DFT results

compound  system  method  remark  log10(k/s⁻¹) at 25 °C, with the molecule already next to the bond
glassy Nb2O5  reaction Nb-O + CH3OH → Nb-OCH3 + H-O of one molecule with one Nb-O bond, representative scissile bond of 2.05 Å, attacked Nb center 7-fold coordinated by O, departing O 2-fold by Nb with a bond angle of 110°  transition-state theory on r²SCAN+rVV10  not checked against measurements; a learned potential made the glass; other bonds change too; may be several orders of magnitude too high; the search is unsure in glasses with a metal; includes the molecule's move from another atom, where it may react more easily; the attacked bond doesn't fully break; no tunnelling or back reaction  -8.7